triclinic C32H36Al2Cl2CrN2S2 (space group P-1, #2); r2SCAN+rVV10; μ_0M: 0.059 T
tetragonal YMg4 intermetallic (space group I4/m, #87); r2SCAN; imaginary dielectric function ε_2 (interband only) at 0.5 eV: 79; imaginary dielectric function ε_2 (interband only) at 0.75 eV: 91; imaginary dielectric function ε_2 (interband only) at 1 eV: 48; imaginary dielectric function ε_2 (interband only) at 1.25 eV: 36; imaginary dielectric function ε_2 (interband only) at 1.5 eV: 21; imaginary dielectric function ε_2 (interband only) at 2 eV: 19
Ag2ZnGa6 (space group C2/m); r2SCAN; mean Ag Bader volume: 20.1 Å3; mean Zn Bader volume: 14.2 Å3; mean Ga Bader volume: 17.5 Å3
trigonal Sr2Ag6Sn intermetallic (space group P-3m1, #164); r2SCAN; occupation n_4d per Ag atom: 9.9; occupied Ag 4d band center relative to the Fermi level: -5.01 eV; occupation n_5s per Sn atom: 1.7; occupied Sn 5s band center relative to the Fermi level: -7.49 eV; occupation n_5p per Sn atom: 3.7; occupied Sn 5p band center relative to the Fermi level: -2.47 eV
hexagonal Mo2MnFe3 intermetallic (space group P6_3/mmc, #194); r2SCAN; formation energy: 0.14 eV atom⁻¹
orthorhombic lanthanum iridium silicide (La3Ir3Si7) (space group Amm2, #38); r2SCAN; La 5d projected DOS at the Fermi level (states/eV per La atom): 0.46; La 4f projected DOS at the Fermi level (states/eV per La atom): 0.090; Ir 5d projected DOS at the Fermi level (states/eV per Ir atom): 0.36; Si 3p projected DOS at the Fermi level (states/eV per Si atom): 0.25
tetragonal Ti5RhPd4 intermetallic (space group P4/mmm, #123); r2SCAN; compression modulus: 171 GPa
tetragonal SmCoGa5 intermetallic (space group P4/mmm, #123); r2SCAN; imaginary dielectric function ε_2 (interband only) at 0.5 eV: 32; imaginary dielectric function ε_2 (interband only) at 0.75 eV: 31; imaginary dielectric function ε_2 (interband only) at 1 eV: 29; imaginary dielectric function ε_2 (interband only) at 1.25 eV: 25; imaginary dielectric function ε_2 (interband only) at 1.5 eV: 24; imaginary dielectric function ε_2 (interband only) at 2 eV: 24